| formula | space group | case | measured | method | remark | result |
|---|---|---|---|---|---|---|
| cesium fluorosilicate | Fm-3m, #225 | point defect In_Si, on 1 of 4 sublattice sites | - | r²SCAN | - | lattice constant a 8.954 Å; mean distance from the doped site to its 6 nearest neighbours 2.049 Å; change in volume per atom 2.344 % |
| La2AlSi | Pmc21 | - | - | r²SCAN | - | lattice constant a 4.160 Å; lattice constant b 6.151 Å; lattice constant c 8.626 Å |
| Zr₆CI₁₂ | R-3, #148 | point defect Br_I (3-fold site), on 1 of 24 sublattice sites | - | r²SCAN | - | lattice constant a 14.79 Å; lattice constant c 10.30 Å; mean distance from the doped site to its 2 nearest neighbours 2.733 Å; change in volume per atom -0.596 % |
| In2MnTeO8 | Cmmm | Mg substituting for In, 1 in 4 | - | r²SCAN | - | lattice constant a 6.520 Å; lattice constant b 6.854 Å; lattice constant c 6.135 Å; mean distance from the doped site to its 6 nearest neighbours 2.084 Å; change in volume per atom -2.387 % |
| TaRuPt2 | P4/mmm | - | - | r²SCAN | - | lattice constant a 3.861 Å; lattice constant c 4.053 Å |
| Sc2GeTe | P63/mmc | P substituting for Ge, 1 in 8 | - | r²SCAN | - | lattice constant a 4.011 Å; lattice constant c 13.37 Å; mean distance from the doped site to its 6 nearest neighbours 2.707 Å; change in volume per atom -0.853 % |
| Lu₃AlO₆ | R-3, #148 | - | - | r²SCAN | - | lattice constant a 9.057 Å; lattice constant c 10.42 Å |
| Ba₂ZrPdO₆ | Fm-3m, #225 | - | - | r²SCAN | - | lattice constant a 8.191 Å |
| NaCl-type tin monoselenide | - | point defect Pb_Sn, on 1 of 16 sublattice sites | - | r²SCAN | - | lattice constant a 6.033 Å; mean distance from the doped site to its 6 nearest neighbours 3.054 Å; change in volume per atom 0.531 % |
| ZrSnPt₂S₈ | P-3m1, #164 | - | - | r2SCAN+D3(BJ) | - | lattice constant a 3.598 Å; lattice constant c 22.15 Å |
| Zr₂Pt₂AlBi | I-42d, #122 | - | - | r²SCAN | - | lattice constant a 6.366 Å; lattice constant c 12.70 Å; density 10.43 g/cm³; mean distance to the nearest neighbour 2.682 Å; shortest distance between two atoms 2.645 Å |
| Ba2SiTe4 | P21/m | La substituting for Ba (site 2 of 2), 1 in 8 | - | r²SCAN | doubtful: the cell may not be fully relaxed | lattice constant a 7.476 Å; lattice constant c 9.705 Å |
| BaGa₂Ge₂ | P-3m1, #164 | - | - | r²SCAN | - | lattice constant a 4.299 Å; lattice constant c 7.757 Å |
| delafossite CuGaO2 | R-3m | - | a = 2.977, c = 17.171 Å (delafossite) | r²SCAN | - | lattice constant a 2.974 Å; lattice constant c 17.20 Å |
| KScS2 | R-3m | As substituting for S, 1 in 14 | - | r²SCAN | - | lattice constant a 3.830 Å; lattice constant c 21.98 Å; mean distance from the doped site to its 3 nearest neighbours 2.742 Å; change in volume per atom 1.204 % |
| Nb₅Cr | Cmmm, #65 | point defect Zr_Nb (site 2 of 3), with 5% zirconium | - | r²SCAN | - | lattice constant a 4.736 Å; lattice constant b 13.38 Å; lattice constant c 3.243 Å; mean distance from the doped site to its 14 nearest neighbours 3.054 Å; change in volume per atom 1.023 % |